Relaxed structures from a DFT study of interstitial As at the 90° Shockley partial in Si (Fd-3m)

They can include metastable forms and reference structures, such as a clean host or a free molecule. Learned potentials proposed many of the starting structures, and made any amorphous part.

The defect in the dipole's cell (AsSi576, charge -1), relaxed in r2SCAN:
577
Lattice="18.8433 -18.9121 -0.0004 21.0148 18.9121 -0.0003 0 0 15.3992" pbc="T T T"
Si 16.58 -15.341 0.02
Si 16.468 -12.981 0.009
Si 23.088 -12.991 0.042
Si 18.68 -12.198 0.019
Si 25.259 -12.156 0.047
Si 11.931 -9.845 0.002
Si 25.226 -9.823 0.011
Si 20.852 -9.049 -0.002
Si 7.475 -6.662 0.033
Si 9.704 -5.79 0.032
Si 35.722 0.415 0.025
Si 28.385 2.654 0.001
Si 35.389 2.776 0
Si 32.956 6.672 -0.001
Si 26.258 9.048 0.006
Si 28.497 9.85 0.014
Si 15.15 12.206 0.015
Si 21.755 12.209 0.016
Si 17.338 13.002 0.002
Si 23.971 12.994 0.03
Si 17.243 15.351 0.009
Si 19.421 16.163 0.035
Si 21.017 -16.152 0.068
Si 9.694 -3.374 0.057
Si 5.07 -2.751 0.084
Si 37.971 -0.387 0.058
Si 2.497 0.403 0.143
Si 8.65 2.899 0.128
Si 4.348 3.568 0.086
Si 23.874 15.354 0.057
Si 4.749 -0.394 0.233
Si 9.096 0.62 0.523
Si 32.385 0.435 1.373
Si 11.359 0.632 1.433
Si 15.732 -0.395 1.72
Si 13.143 -3.474 1.829
Si 15.441 -2.741 1.84
Si 17.99 0.396 1.803
Si 18.278 2.745 1.846
Si 32.037 2.756 1.806
Si 11.776 2.913 1.795
Si 13.99 3.599 1.823
Si 13.118 -12.964 1.93
Si 15.34 -12.181 1.929
Si 21.937 -9.855 1.929
Si 15.305 -9.819 1.911
Si 28.52 -9.793 1.894
Si 24.13 -9.054 1.933
Si 10.814 -9.029 1.934
Si 17.532 -9.045 1.914
Si 30.731 -6.787 1.908
Si 17.554 -6.686 1.886
Si 24.134 -6.716 1.912
Si 10.824 -6.625 1.945
Si 26.335 -5.958 1.906
Si 13.081 -5.855 1.875
Si 19.782 -5.9 1.894
Si 32.88 -5.896 1.931
Si 26.377 -3.63 1.907
Si 19.879 -3.543 1.87
Si 28.594 -2.979 1.926
Si 34.979 -2.764 1.93
Si 22.108 -2.742 1.885
Si 22.34 -0.388 1.858
Si 34.577 -0.431 1.892
Si 24.575 0.404 1.879
Si 24.949 2.743 1.896
Si 20.515 3.548 1.872
Si 27.255 3.477 1.915
Si 34.241 3.598 1.909
Si 14.053 5.938 1.863
Si 20.631 5.907 1.89
Si 27.342 5.856 1.922
Si 29.61 6.609 1.929
Si 16.257 6.711 1.878
Si 22.866 6.696 1.906
Si 9.689 6.803 1.878
Si 29.613 9.017 1.934
Si 16.277 9.057 1.901
Si 22.9 9.059 1.921
Si 11.906 9.81 1.895
Si 25.133 9.841 1.932
Si 18.476 9.857 1.911
Si 18.437 12.212 1.927
Si 20.637 13.003 1.94
Si 17.698 -16.142 1.96
Si 19.895 -15.353 1.981
Si 19.787 -12.998 1.952
Si 21.982 -12.206 1.96
Si 6.321 -5.892 1.962
Si 6.249 -3.519 1.996
Si 32.8 -3.53 1.958
Si 8.468 -2.651 2.017
Si 28.638 -0.666 1.953
Si 1.412 -0.402 2.049
Si 39.015 0.409 1.999
Si 5.446 2.768 2.021
Si 7.572 3.662 2.04
Si 7.512 5.993 1.977
Si 25.109 12.212 1.951
Si 20.534 15.36 1.959
Si 22.733 16.149 1.983
Si 5.821 0.421 2.179
Si 8.095 -0.313 2.379
As 30.537 0.393 2.74
Si 12.371 -0.304 3.43
Si 14.662 0.406 3.618
Si 12.021 -2.646 3.745
Si 19.054 -0.399 3.746
Si 14.994 2.75 3.741
Si 10.775 3.763 3.745
Si 18.631 -9.847 3.845
Si 27.412 -9.066 3.826
Si 14.17 -9.044 3.834
Si 27.398 -6.752 3.831
Si 14.194 -6.665 3.806
Si 20.862 -6.703 3.826
Si 29.62 -6.092 3.834
Si 16.447 -5.901 3.808
Si 23.07 -5.908 3.835
Si 23.151 -3.555 3.819
Si 16.541 -3.539 3.775
Si 18.799 -2.752 3.794
Si 25.361 -2.781 3.831
Si 25.518 -0.425 3.847
Si 21.299 0.408 3.792
Si 28.353 2.635 3.839
Si 21.596 2.758 3.802
Si 30.728 3.312 3.788
Si 17.216 3.541 3.772
Si 23.858 3.545 3.822
Si 17.323 5.898 3.798
Si 23.971 5.907 3.832
Si 10.781 6.068 3.791
Si 13 6.744 3.794
Si 19.539 6.698 3.815
Si 26.229 6.67 3.846
Si 13.001 9.064 3.819
Si 19.571 9.057 3.832
Si 21.787 9.848 3.846
Si 15.19 9.859 3.82
Si 15.15 12.2 3.837
Si 21.014 -16.155 3.912
Si 16.552 -15.352 3.877
Si 16.455 -12.99 3.86
Si 23.084 -12.998 3.891
Si 18.67 -12.207 3.871
Si 25.255 -12.166 3.897
Si 11.932 -9.847 3.857
Si 25.216 -9.836 3.862
Si 20.844 -9.059 3.851
Si 7.477 -6.665 3.881
Si 9.704 -5.792 3.882
Si 29.6 -3.799 3.863
Si 9.695 -3.376 3.907
Si 5.072 -2.752 3.929
Si 37.892 -0.391 3.893
Si 27.724 0.302 3.871
Si 35.596 0.402 3.865
Si 35.347 2.772 3.854
Si 4.345 3.564 3.933
Si 30.737 5.761 3.852
Si 32.953 6.671 3.857
Si 26.257 9.05 3.857
Si 28.498 9.847 3.862
Si 21.755 12.208 3.862
Si 17.333 13.009 3.85
Si 23.972 12.993 3.877
Si 17.233 15.363 3.866
Si 23.876 15.353 3.902
Si 19.411 16.167 3.88
Si 31.724 -2.912 3.971
Si 2.5 0.401 3.973
Si 8.651 2.899 3.978
Si 4.752 -0.395 4.071
Si 9.097 0.621 4.373
Si 31.017 -0.785 4.643
Si 11.359 0.632 5.282
Si 15.732 -0.395 5.574
Si 11.776 2.913 5.644
Si 28.517 -9.799 5.749
Si 17.55 -6.693 5.739
Si 13.08 -5.854 5.726
Si 19.78 -5.904 5.75
Si 13.142 -3.474 5.68
Si 19.88 -3.545 5.728
Si 15.44 -2.741 5.692
Si 22.111 -2.742 5.749
Si 28.865 -0.705 5.654
Si 22.34 -0.388 5.743
Si 17.99 0.396 5.662
Si 18.278 2.745 5.698
Si 20.515 3.549 5.727
Si 13.99 3.599 5.673
Si 14.053 5.938 5.713
Si 20.63 5.908 5.741
Si 16.258 6.711 5.722
Si 9.687 6.799 5.731
Si 16.278 9.057 5.741
Si 11.902 9.804 5.749
Si 17.702 -16.143 5.803
Si 19.897 -15.353 5.827
Si 13.096 -13.011 5.782
Si 19.788 -12.999 5.8
Si 15.322 -12.208 5.783
Si 21.983 -12.208 5.81
Si 21.936 -9.858 5.781
Si 15.293 -9.838 5.762
Si 17.524 -9.056 5.766
Si 24.128 -9.059 5.785
Si 10.813 -9.028 5.785
Si 30.73 -6.795 5.763
Si 24.13 -6.723 5.765
Si 10.824 -6.624 5.796
Si 26.329 -5.971 5.759
Si 32.919 -6.004 5.795
Si 6.32 -5.892 5.81
Si 32.861 -3.684 5.839
Si 26.345 -3.649 5.763
Si 6.248 -3.519 5.843
Si 28.543 -2.995 5.77
Si 34.982 -2.765 5.801
Si 24.573 0.407 5.79
Si 39.024 0.408 5.804
Si 24.951 2.746 5.752
Si 31.949 2.67 5.772
Si 27.257 3.481 5.763
Si 34.177 3.53 5.782
Si 27.34 5.858 5.773
Si 7.51 5.991 5.829
Si 29.607 6.613 5.77
Si 22.865 6.696 5.757
Si 29.611 9.02 5.785
Si 22.899 9.06 5.77
Si 25.132 9.841 5.783
Si 18.477 9.855 5.756
Si 18.44 12.209 5.77
Si 25.108 12.212 5.8
Si 20.639 13.003 5.784
Si 20.537 15.359 5.8
Si 22.736 16.149 5.825
Si 8.467 -2.651 5.865
Si 1.418 -0.402 5.869
Si 34.623 -0.414 5.852
Si 5.444 2.767 5.869
Si 7.571 3.661 5.89
Si 5.818 0.42 6.023
Si 32.368 0.353 6.082
Si 8.093 -0.313 6.226
Si 12.367 -0.303 7.28
Si 14.656 0.408 7.469
Si 16.54 -3.539 7.627
Si 18.798 -2.751 7.648
Si 12.019 -2.646 7.594
Si 19.053 -0.398 7.608
Si 14.993 2.751 7.592
Si 17.214 3.544 7.621
Si 10.774 3.76 7.595
Si 17.321 5.901 7.647
Si 10.781 6.064 7.643
Si 12.999 6.742 7.646
Si 16.571 -15.343 7.723
Si 16.468 -12.984 7.71
Si 23.088 -12.992 7.741
Si 18.68 -12.199 7.72
Si 25.259 -12.158 7.748
Si 11.93 -9.851 7.707
Si 18.64 -9.84 7.695
Si 25.226 -9.825 7.714
Si 14.168 -9.048 7.684
Si 20.853 -9.048 7.702
Si 27.422 -9.046 7.679
Si 7.473 -6.66 7.731
Si 14.193 -6.668 7.656
Si 20.877 -6.69 7.679
Si 27.421 -6.726 7.684
Si 29.641 -6.046 7.685
Si 16.445 -5.902 7.659
Si 23.09 -5.889 7.688
Si 9.703 -5.79 7.732
Si 29.641 -3.741 7.691
Si 23.185 -3.533 7.678
Si 31.784 -2.874 7.749
Si 25.403 -2.743 7.688
Si 25.75 -0.399 7.652
Si 38.01 -0.389 7.742
Si 28.075 0.264 7.681
Si 21.3 0.408 7.664
Si 35.781 0.415 7.712
Si 28.401 2.633 7.667
Si 21.598 2.758 7.657
Si 35.378 2.766 7.705
Si 30.738 3.376 7.696
Si 23.862 3.544 7.678
Si 30.723 5.79 7.706
Si 23.971 5.907 7.684
Si 19.538 6.7 7.665
Si 26.23 6.669 7.698
Si 32.954 6.663 7.708
Si 13.002 9.061 7.672
Si 19.571 9.058 7.681
Si 26.256 9.05 7.709
Si 15.205 9.82 7.681
Si 21.787 9.849 7.694
Si 28.495 9.852 7.71
Si 15.18 12.146 7.705
Si 21.755 12.21 7.709
Si 17.348 12.995 7.7
Si 23.971 12.995 7.725
Si 17.257 15.347 7.713
Si 23.875 15.355 7.749
Si 19.434 16.158 7.729
Si 21.016 -16.152 7.76
Si 9.692 -3.374 7.757
Si 5.071 -2.751 7.776
Si 2.496 0.402 7.81
Si 8.649 2.898 7.827
Si 4.347 3.567 7.782
Si 4.748 -0.394 7.913
Si 31.411 -0.57 8.036
Si 9.092 0.619 8.223
Si 11.354 0.631 9.133
Si 15.725 -0.394 9.424
Si 13.14 -3.473 9.529
Si 15.437 -2.741 9.542
Si 17.978 0.401 9.512
Si 18.275 2.75 9.55
Si 11.773 2.911 9.495
Si 13.987 3.598 9.524
Si 13.113 -13.005 9.631
Si 15.335 -12.199 9.631
Si 15.301 -9.831 9.612
Si 21.955 -9.836 9.63
Si 28.522 -9.794 9.598
Si 10.813 -9.027 9.634
Si 17.53 -9.049 9.615
Si 24.15 -9.025 9.634
Si 30.737 -6.777 9.612
Si 17.557 -6.687 9.588
Si 24.174 -6.679 9.614
Si 10.823 -6.623 9.645
Si 32.929 -5.992 9.622
Si 13.079 -5.854 9.575
Si 19.788 -5.897 9.598
Si 26.38 -5.894 9.607
Si 32.877 -3.67 9.642
Si 19.891 -3.538 9.577
Si 26.461 -3.548 9.608
Si 28.689 -2.856 9.617
Si 35.011 -2.768 9.637
Si 22.127 -2.735 9.597
Si 29.276 -0.577 9.561
Si 22.427 -0.388 9.57
Si 24.705 0.391 9.598
Si 24.981 2.74 9.594
Si 32.005 2.664 9.618
Si 27.289 3.453 9.606
Si 34.213 3.539 9.631
Si 20.513 3.552 9.577
Si 27.347 5.841 9.617
Si 14.053 5.936 9.565
Si 20.628 5.911 9.591
Si 29.6 6.629 9.624
Si 16.261 6.7 9.58
Si 22.863 6.699 9.607
Si 9.689 6.802 9.58
Si 16.286 9.04 9.605
Si 29.609 9.032 9.634
Si 22.897 9.062 9.621
Si 11.904 9.818 9.598
Si 25.13 9.844 9.633
Si 18.481 9.85 9.609
Si 18.448 12.204 9.624
Si 20.646 12.999 9.638
Si 17.715 -16.137 9.654
Si 19.908 -15.343 9.677
Si 19.799 -12.987 9.65
Si 21.995 -12.191 9.66
Si 6.317 -5.888 9.659
Si 6.245 -3.516 9.693
Si 8.464 -2.65 9.715
Si 1.452 -0.398 9.731
Si 34.812 -0.401 9.661
Si 32.614 0.358 9.72
Si 39.079 0.418 9.672
Si 5.444 2.768 9.718
Si 7.571 3.662 9.739
Si 7.512 5.993 9.678
Si 25.105 12.215 9.651
Si 20.548 15.355 9.655
Si 22.744 16.149 9.678
Si 5.808 0.42 9.873
Si 8.086 -0.313 10.076
Si 12.363 -0.304 11.13
Si 14.651 0.407 11.319
Si 12.017 -2.646 11.444
Si 31.39 -0.566 11.407
Si 19.069 -0.397 11.437
Si 14.991 2.75 11.442
Si 10.773 3.761 11.445
Si 18.646 -9.834 11.544
Si 14.171 -9.044 11.532
Si 20.86 -9.04 11.55
Si 27.426 -9.036 11.525
Si 14.194 -6.665 11.504
Si 20.888 -6.682 11.525
Si 27.43 -6.714 11.529
Si 29.646 -6.024 11.536
Si 16.447 -5.899 11.506
Si 23.103 -5.876 11.534
Si 29.679 -3.716 11.545
Si 16.541 -3.537 11.473
Si 23.213 -3.52 11.519
Si 31.824 -2.862 11.546
Si 18.8 -2.748 11.492
Si 25.434 -2.713 11.528
Si 25.813 -0.372 11.531
Si 28.189 0.273 11.543
Si 21.325 0.406 11.475
Si 28.423 2.644 11.538
Si 21.607 2.758 11.498
Si 30.753 3.388 11.52
Si 17.212 3.544 11.475
Si 23.874 3.541 11.516
Si 30.731 5.799 11.541
Si 17.322 5.9 11.506
Si 23.972 5.905 11.529
Si 10.781 6.066 11.492
Si 12.999 6.745 11.494
Si 19.538 6.7 11.517
Si 26.231 6.663 11.54
Si 13.003 9.066 11.519
Si 19.571 9.057 11.535
Si 15.203 9.834 11.529
Si 21.787 9.849 11.548
Si 15.176 12.164 11.548
Si 21.022 -16.149 11.612
Si 16.584 -15.337 11.576
Si 16.475 -12.978 11.559
Si 23.092 -12.988 11.591
Si 18.687 -12.192 11.57
Si 25.262 -12.152 11.596
Si 11.933 -9.847 11.555
Si 25.232 -9.817 11.561
Si 7.471 -6.656 11.58
Si 9.701 -5.788 11.581
Si 9.691 -3.373 11.606
Si 5.071 -2.751 11.631
Si 38.056 -0.385 11.605
Si 35.848 0.424 11.575
Si 35.396 2.768 11.558
Si 4.351 3.571 11.632
Si 32.961 6.669 11.553
Si 26.256 9.048 11.554
Si 28.492 9.859 11.559
Si 21.755 12.209 11.565
Si 17.352 12.996 11.55
Si 23.971 12.995 11.579
Si 17.261 15.346 11.561
Si 23.876 15.356 11.605
Si 19.439 16.158 11.581
Si 2.502 0.405 11.681
Si 8.648 2.898 11.678
Si 4.751 -0.393 11.775
Si 9.088 0.619 12.074
Si 11.351 0.631 12.983
Si 32.53 0.346 13.193
Si 15.731 -0.394 13.266
Si 17.989 0.397 13.347
Si 11.773 2.911 13.345
Si 28.522 -9.791 13.444
Si 17.556 -6.688 13.435
Si 13.08 -5.852 13.424
Si 19.787 -5.898 13.443
Si 13.14 -3.472 13.378
Si 19.891 -3.539 13.419
Si 15.438 -2.74 13.389
Si 22.126 -2.736 13.434
Si 22.39 -0.385 13.406
Si 34.751 -0.394 13.45
Si 24.645 0.401 13.414
Si 18.279 2.745 13.396
Si 24.973 2.745 13.445
Si 31.994 2.664 13.418
Si 20.516 3.55 13.419
Si 13.987 3.599 13.373
Si 14.053 5.937 13.413
Si 20.631 5.909 13.44
Si 16.256 6.714 13.433
Si 9.689 6.805 13.428
Si 11.905 9.82 13.445
Si 17.723 -16.135 13.506
Si 19.914 -15.343 13.529
Si 13.109 -13.006 13.478
Si 19.8 -12.987 13.501
Si 15.333 -12.2 13.478
Si 21.995 -12.192 13.509
Si 15.3 -9.831 13.46
Si 21.954 -9.837 13.479
Si 10.814 -9.023 13.481
Si 17.529 -9.049 13.463
Si 24.149 -9.028 13.482
Si 30.737 -6.775 13.456
Si 24.169 -6.683 13.462
Si 10.824 -6.62 13.493
Si 32.922 -5.973 13.467
Si 6.318 -5.89 13.513
Si 26.375 -5.904 13.453
Si 26.445 -3.561 13.452
Si 32.871 -3.646 13.476
Si 6.246 -3.517 13.547
Si 28.669 -2.872 13.473
Si 35.006 -2.758 13.478
Si 27.284 3.468 13.456
Si 34.206 3.537 13.473
Si 27.344 5.852 13.465
Si 7.512 5.995 13.527
Si 29.599 6.637 13.46
Si 22.866 6.696 13.455
Si 29.609 9.037 13.478
Si 16.276 9.06 13.461
Si 22.899 9.06 13.471
Si 25.133 9.84 13.482
Si 18.478 9.853 13.462
Si 18.442 12.205 13.479
Si 25.108 12.212 13.501
Si 20.641 13.001 13.492
Si 20.541 15.357 13.511
Si 22.739 16.15 13.534
Si 8.465 -2.65 13.567
Si 29.166 -0.581 13.603
Si 1.446 -0.398 13.601
Si 39.069 0.418 13.554
Si 5.444 2.769 13.571
Si 7.571 3.663 13.59
Si 5.811 0.421 13.731
Si 8.087 -0.313 13.931
Si 31.348 -0.567 14.887
Si 12.37 -0.304 14.978
Si 14.66 0.407 15.165
Si 16.54 -3.538 15.32
Si 18.798 -2.751 15.337
Si 12.02 -2.646 15.294
Si 19.055 -0.399 15.284
Si 21.3 0.409 15.318
Si 14.994 2.75 15.29
Si 21.598 2.758 15.346
Si 30.735 3.399 15.335
Si 17.215 3.542 15.321
Si 10.775 3.763 15.295
Si 10.782 6.068 15.34
Si 13.001 6.745 15.343
Si 18.64 -9.838 15.393
Si 14.17 -9.044 15.381
Si 27.422 -9.044 15.373
Si 14.193 -6.665 15.352
Si 20.875 -6.692 15.373
Si 27.419 -6.724 15.377
Si 29.641 -6.048 15.386
Si 16.446 -5.9 15.354
Si 23.086 -5.893 15.381
Si 29.642 -3.744 15.392
Si 23.181 -3.538 15.366
Si 25.4 -2.754 15.375
Si 31.764 -2.834 15.363
Si 25.648 -0.402 15.364
Si 27.906 0.312 15.369
Si 23.862 3.544 15.364
Si 30.719 5.805 15.377
Si 17.323 5.899 15.351
Si 23.973 5.906 15.38
Si 19.539 6.699 15.366
Si 26.232 6.667 15.393
Si 13.002 9.065 15.366
Si 19.571 9.058 15.386
Si 21.787 9.848 15.397
Si 15.191 9.863 15.388
